[optB88-vdW//rev-vdW-DF2] decomposition of surface-bound AlF2 to surface-bound AlF and fluorine adatom on Pt(111) (remark: the same calculation in rev-vdW-DF2 missed its lab check): E_a from the adsorbed reactant = 1.70 eV
[HISS] substitutional C on an O site with added F near the amorphous SiO2/amorphous InGaZnO4 interface, 5.4 angstroms inside the InGaZnO4 (amorphous) from interface 1 (remark: one site in one model; one charge is only metastable; includes a wider rearrangement of the stack; an unsure charge correction; the same calculation in HSE06 missed its lab check): thermodynamic transition level ε(+5/+4) relative to the valence band maximum of amorphous InGaZnO4 = 5.56 eV
[HSE06-D3(BJ)//r²SCAN+rVV10 with a ωB97M-V cluster correction] H-covered Si0.5Ge0.5(100) surface (2×1, 1 H on each dimer atom), etch step (*Ge)2GeH2 → the surface without it + GeH2(g) (GeH2 leaving; once the site has reacted with 1 H2), simulation cell of 1.22 nm² (remark: r2SCAN+rVV10 missed its lab check on desorption; one random arrangement of the alloy): rxn energy (to sep. products) = 4.15 eV
[PBEsol ΔSCF on r²SCAN geometries] TiN(001)/m-HfO2(010)/TiN(001) stack with 7.5 extra O atoms per nm², added O atom (bonded to 5 Ti at 2.09 to 2.23 Å; 2.4 Å into the electrode from the electrode's outer plane) at interstitial O (2.4 Å into the electrode from the electrode's outer plane) in a stack (remark: atoms' shifts narrowly missed their lab check; one small model of the interface; includes a wider rearrangement of the stack): O 1s BE (vs. E_F, calibrated to one measured line) = 530.93 eV
[r²SCAN+rVV10] uncovered (111) face of rhodium, band of the umbrella of CH3 bonded to Al and Rh (one mode per cell) at the reacting site before the step Cl* + AlMe2* → AlMe2Cl (earlier: AlMe2Cl monomer dissociates at its bond to Cl), in-plane cell area of 1.0 nm² (remark: such values missed their lab check in r2SCAN+rVV10): harmonic normal-mode frequency = 1201 1/cm, vibrational wavenumber in the harmonic approximation with hydrogen exchanged for deuterium = 907 1/cm
[rev-vdW-DF2] alpha-cristobalite SiO2 (101) surface carrying 4.9 × 10¹⁴ single silanols/cm², band of the O-H stretch of OH bonded to Si (one mode per cell) at the reacting site before the step O-SiMe3* + InMe3 → O-InMe2* + SiMe4 (earlier: SiMe3(NMe2) binds at O-H and loses NMe2 as HNMe2), in-plane cell area of 1.6 nm² (remark: such values missed their lab check in r2SCAN+rVV10): harmonic normal-mode frequency = 3653 1/cm
[binary-encounter-Bethe (BEB) theory on G0W0 levels//ωB97X-D3(BJ)] gaseous Ir(CO)(NH3), name: ammine(carbonyl)iridium (remark: not checked against measurements): electron-impact TICS at 50 eV = 14.7 Å², electron-impact TICS at 70 eV = 15.2 Å², electron-impact TICS at 100 eV = 14.7 Å², electron-impact TICS at 200 eV = 11.8 Å², electron-impact TICS at 500 eV = 6.98 Å², electron-impact TICS at 1000 eV = 4.25 Å²
[DFT-HSE06] trigonal tellurium, substitutional iodine, chemical potentials referenced to the elemental phases (remark: an unsure finite-size correction; not checked against measurements): defect formation energy with E_F halfway between the VBM and CBM = 0.46 eV
[r²SCAN ΔSCF on r²SCAN+rVV10 geometries] bare zinc-blende ZnS(110), surface Zn atom (bonded to 3 S, and to S of the adsorbate; 0.2 Å below the adsorbate-free surface's top heavy atom) beside intact adsorbed EtSH, 0.82 nm⁻² coverage (remark: its lab check passed, but had no case like this; its calibration, in a metal, may not carry over): Zn 2p3/2 binding energy (referenced to the vacuum level of the adsorbate-free surface, calibrated to one measured line) = 1027.20 eV
[r²SCAN+rVV10] lanthanum-doped ZrO2 in the polar Pca2_1 phase, La on 6.25% of cation sites with compensating V_O on 1.56% of O sites, Zr30La2O63 SQS supercell, one configuration, matched to the polar phase's (111) plane at -1% biaxial strain, own lowest-energy orientation (remark: not checked against measurements): total energy difference with respect to the Pca2_1 ferroelectric film = 0.0 meV per formula unit
[LC-ωPBE-D3(BJ)/SMD//B3LYP-D4] aqueous cleavage of the Si-O bond of Si-OH at a corner of the cage Si4O6, whose other corners bear H (a cluster model of SiO2) by HF, plus 3 explicit H2O, etchant conc. 1 M, proceeding associatively (remark: this method missed its lab check; the change with temperature is unreliable): decadic logarithm of the Eyring–Polanyi rate per bond in s⁻¹ at 80 °C with etchant at 1 mol dm⁻³ = 4.5
[RPBE//rev-vdW-DF2] *SiFI2 → *SiI2 + *F on the Co/Si-terminated CoSi2(110) facet (remark: not checked against measurements; an adsorbate has partly split): ΔE_rxn (species adsorbed separately) = 0.27 eV
[LDA on r²SCAN+rVV10 geometries] antipolar o-Hf0.5Zr0.5O2 (211) film (Pbca, freestanding, 5 cation layers thick), indices on the 10.0×5.2×5.1 Å cell, Hf/Zr in alternate planes, in-plane lattice optimized, area normalization to the as-cut cell, no passivation (remark: not checked against measurements): surface formation energy (mean of both faces) = 1.38 J m⁻², ΔE vs. bulk monoclinic (P21/c) = 416.3 meV per cation, bulk energy difference ΔE, parent phase minus monoclinic (P21/c) phase = 26.8 meV per cation, unsigned vacuum potential jump ΔV_vac between opposite faces = 0.05 eV
[r²SCAN molecular dynamics] rearranged form of bare β-Si3N4(0001), one impact of a neutral 50 eV Ar atom, incident along the normal, aimed at a point 0.1 Å from the highest atom, which is N, on a line that passes 0.10 Å from N at the top and 1.47 Å from Si 0.6 Å below the top, slab at 0 K, depths below the host's highest atom, negative above it (remark: the slab is thin for this impact; one trajectory, not a mean): projectile depth d(t = 0.8 fs) = -3.37 Å, projectile depth d(t = 5 fs) = -2.72 Å, projectile depth d(t = 9.2 fs) = -2.08 Å, projectile depth d(t = 13.5 fs) = -1.45 Å, projectile depth d(t = 19.1 fs) = -0.77 Å, projectile depth d(t = 27.4 fs) = -0.14 Å
[LAK on r²SCAN geometries] amorphous In-Ga-Zn oxide (In:Ga:Zn = 3:2:1), In atom (bonded to 5 O; to 6 O without the defect; 2.36 Å from the defect) at an O vacancy (charge +2; the missing O was bonded to 4 In; nearest metals In at 2.4 Å, In at 2.4 Å, In at 2.6 Å, In at 2.7 Å and Ga at 3.3 Å) (remark: such values missed their lab check, which had only other elements; a learned potential made the glass; includes a lasting rearrangement of the glass): ¹¹⁵In quadrupolar coupling constant C_Q = 149 MHz
[DFT-HSE06] Ga DB backed by three As atoms near the In0.5Ga0.5As(110)/Al2O3 interface, 1.2 Å into the In0.5Ga0.5As from interface 1, the upper (110) face of In0.5Ga0.5As against Al2O3, total charge +1, reaction: Ga-H + H in a bond of the channel → bare Ga + H2 (remark: one path at one site in one model; the bonds that change differ from those named; not checked against measurements): E_a,rev = 1.26 eV